harmonic transition-state theory on r2SCAN+rVV10//rev-vdW-DF2 predicts that the reaction CH2CHCHCO* + O* → CHCHCHCO* + OH* on the Ru(0001) surface (remark: the same calculation in rev-vdW-DF2 missed its lab check on barriers) has a log10 of the site-normalized forward rate constant in s⁻¹ at unit coverages, 200 °C of -3.4, a log10 of the site-normalized forward rate constant in s⁻¹ at unit coverages, 300 °C of -0.5, a log10 of the site-normalized forward rate constant in s⁻¹ at unit coverages, 400 °C of 1.6 and a log10 of the reverse rate constant in s⁻¹ at 300 °C, per site at unit coverages of 2.0.

PBE0-D3(BJ)//ωB97X-D3(BJ) predicts that the gas-phase dissociative electron attachment e⁻ + Ru(Me-amd)2 → Ru(Me-amd)⁻ + Me-amd (Me-amd: N,N'-dimethylacetamidinato) (remark: not checked against measurements) has a thermochemical threshold at 0 K of 3.87 eV.